DFT results

Calculations on the reaction N-H* + HfI4 → N-HfI3* + HI at a full inhibitor layer of acetylacetone (enol) (bound by Hacac + NH2* → C5H7O2* + NH3; 3.4 per nm²), less one molecule per cell, on a-Si3N4 slab terminated by NH2 (4.3 nm⁻²) and NH (4.3 nm⁻²) (1.16 nm² slab cell, gas phase at 10 Pa) with transition-state theory on rev-vdW-DF2//r2SCAN+rVV10 (remark: not checked against measurements; from a constrained structure, not a true saddle; its edge-sharing tetrahedra may be unusually reactive; one patch of a glass that a learned potential made; the slab has a lower form; with estimated vibrations) yield a log10(k/s⁻¹) from the adsorbed state at 250 °C of -18.1. With transition-state theory on rev-vdW-DF2//r2SCAN+rVV10, we obtain for the reaction HfI4 → HfI3* + I* at a full inhibitor layer of acetic acid (bound by AcOH → C2H3O2* + ½ H2; 6.7 per nm²) on bare Cu(111) (1.48 nm² cell, gas at 10 Pa) (remark: not checked against measurements; a higher saddle may lie on the way; from a constrained structure, not a true saddle; the inhibitors move aside, over an unknown barrier; the top may be a constrained point on the way into the layer; with estimated vibrations) a log10(k/s⁻¹) from the adsorbed state at 250 °C of 4.4. With transition-state theory on rev-vdW-DF2//r2SCAN+rVV10, we obtain for the reaction Mo(cht)(CO)3 → C10H7MoO3* + H* (by C-H scission; Mo(cht)(CO)3 = tricarbonyl(cycloheptatriene)molybdenum) at a full inhibitor layer of acetic acid (bound by AcOH → C2H3O2* + ½ H2; 7.4 per nm²) on clean tungsten (110) surface (1.48 nm² slab cell, gas phase at 10 Pa) (remark: not checked against measurements; from a constrained structure, not a true saddle; the inhibitors move aside, over an unknown barrier; with estimated vibrations) a log10(k/s⁻¹) from the adsorbed state at 250 °C of -59.6. Calculations on the reaction OH* + BuCCH → C6H9* + H2O (BuCCH = 1-hexyne) on model SiOCH: methylated a-SiO2, 2.8 Si-CH3 nm⁻², 1.4 OH nm⁻² (1.45 nm² slab cell, gas phase at 10 Pa) with transition-state theory on ωB97M-V//r2SCAN+rVV10 (remark: r2SCAN+rVV10 missed its lab check on sticking probabilities; one patch of a glass that a learned potential made; the slab may have a lower form; with estimated vibrations) yield a log10(k/s⁻¹) from the adsorbed state at 250 °C of -11.9.